D019 Mn<sub>3</sub>Ge, +0.8% biaxial strain parallel to (0001)
functional: r2SCAN+rVV10
calculated energy band gap: 0.00 eV
experimental value: unstrained Mn3Ge (phase not stated): band gap 0 eV (a metal, no gap)

Cd1 S2 Sn1 (space group R-3m), with the lattice vectors of SnHgS<sub>2</sub>
functional: HSE06 hybrid DFT
remark: doubtful: it relaxed to a cell whose proportions differ from the given one's by over 8%
calculated energy band gap: 0.00 eV

Bi1 F6 K2 Rb1 (space group R3), +2% biaxial strain parallel to (11-20)
functional: DD-RSH-CAM
calculated energy band gap: 9.43 eV

CaAg2La (space group Fm-3m)
functional: HSE06 hybrid DFT
calculated energy band gap: 0.00 eV

Ga1 In1 N1 Sb1 (space group P2<sub>1</sub>/m)
functional: TM
calculated energy band gap: 0.00 eV

ordered CsSbS<sub>0.5</sub>Te<sub>1.5</sub> (space group P1)
functional: r2SCAN meta-GGA
calculated energy band gap: 1.53 eV

Zn2TiO4 (space group Fd-3m), on the lattice of Zn2HfO4
functional: HSE06 hybrid DFT
calculated energy band gap: 4.86 eV
experimental value: unstrained Zn2TiO4 (cubic inverse spinel, Fd-3m): optical gap 3.56 eV (direct Tauc plot, phase assigned within multiphase powder, diffuse reflectance Tauc plot)

In2Al2Sb3As (space group R3m)
functional: CAM-B3LYP+SOC
calculated energy band gap: 2.30 eV

Fr2 H3 Rb1 (space group I4/mmm), -1% biaxial strain parallel to (100)
functional: DFT (PBEsol)
calculated energy band gap: 1.86 eV

ZnS (space group P63mc)
functional: CAM-B3LYP
calculated energy band gap: 6.00 eV
experimental value: ZnS (β, F-43m): band gap 3.6 eV (0 K)

RbNbSe3 (space group Cmc21), +2% biaxial strain in the (001) plane
functional: r2SCANh
calculated energy band gap: 0.62 eV

PbZrO3 (space group Imma)
functional: HSE06 hybrid DFT
calculated energy band gap: 3.15 eV

LaCoP (space group I41md), +0.8% biaxial strain in the (001) plane
functional: HSE06 hybrid DFT
calculated energy band gap: 0.00 eV

Al3 P1 Sb2 (space group P3m1), at a pressure of 1.5 GPa
functional: HSE06 hybrid DFT
calculated energy band gap: 1.06 eV

Fr2KInH2F4 (space group I4/mmm), on the lattice of Fr2KBiH2F4
functional: MS-PBEl
calculated energy band gap: 4.93 eV

Br3 Cl1 K1 O1 V1 (space group P1)
functional: GLLB-SC
calculated energy band gap: 1.66 eV